We ran DFT (PBEsol) on Ga2Ni5Si in I4/mmm and found that its E_form is -0.42 eV/atom. We ran DFT (r2SCAN) on Nb3Hf3GeSi2 in P-62m and found that its E_form is -0.55 eV/atom. We ran MACE-MPA-0 (machine-learned potential) on Al8NbTi3 in Cm and found that its E_form is -0.42 eV/atom. We ran DFT (r2SCAN) on MgHfZrPd in P4mm and found that its E_form is -0.41 eV/atom. We ran PET-OMAD-S (machine-learned potential) on Cl6K2S in C2/m and found that its E_form is -1.07 eV/atom. When RuSc2Zn4 in P4/nmm is calculated with hybrid DFT (HSE06) (remark: doubtful: it includes the strain energy of another functional's geometry), the E_form is -0.45 eV/atom. When ordered Cd0.8Zn0.2S0.2Te0.8 in R3m is calculated with hybrid DFT (HSE06), the E_form is -0.61 eV/atom. When CMoW in Pca21 is calculated with DFT (r2SCAN), the E_form is -0.11 eV/atom. When ordered Ga0.5Al0.375In0.125As0.5Sb0.5 in Cm is calculated with DFT (PBEsol), the E_form is -0.03 eV/atom. We ran r2SCAN+D3(BJ) on Nb3S10V in Pm and found that its E_form is -0.82 eV/atom. When CoIn8 in P-62m is calculated with hybrid DFT (HSE06) (remark: doubtful: it includes the strain energy of another functional's geometry), the E_form is 0.11 eV/atom. We ran hybrid DFT (HSE06) on AuCu8 in I4/mmm (remark: doubtful: it includes the strain energy of another functional's geometry) and found that its E_form is -0.02 eV/atom. When Ca2O8Ru3 in C2/m is calculated with DFT (r2SCAN), the E_form is -1.81 eV/atom. We ran DFT (PBEsol) on Cu4Ge2MnNiS8 in Amm2 and found that its E_form is -0.39 eV/atom. When Ag3Cu4 in Cm is calculated with DFT (r2SCAN), the E_form is 0.10 eV/atom. When ordered Rb2K4Sb0.5As0.5Bi in Imm2 is calculated with DFT (r2SCAN), the E_form is -0.47 eV/atom. We ran DFT (PBEsol) on Al3InSbTe3 in Immm and found that its E_form is -0.18 eV/atom. We ran WC on In2N4ScY in I-4m2 (remark: doubtful: it includes the strain energy of another functional's geometry) and found that its E_form is -1.06 eV/atom. We ran BEEF-vdW on La4Po3Te in Pm-3m and found that its E_form is -1.31 eV/atom. When AgCo2Ru in P3m1 is calculated with mBEEF (remark: doubtful: it includes the strain energy of another functional's geometry), the E_form is 0.31 eV/atom. We ran DFT (LDA) on Ca4HfO8Pt in P2/m (remark: doubtful: it includes the strain energy of another functional's geometry) and found that its E_form is -3.06 eV/atom. We ran DFT (PBEsol) on HNaSb2Sr3 in Immm and found that its E_form is -0.89 eV/atom. When GaNiO3 in R-3 is calculated with DFT (r2SCAN), the E_form is -1.51 eV/atom. When Au2ScSi in Cmcm is calculated with r2SCAN+SOC (remark: doubtful: it includes the strain energy of another functional's geometry), the E_form is -0.64 eV/atom.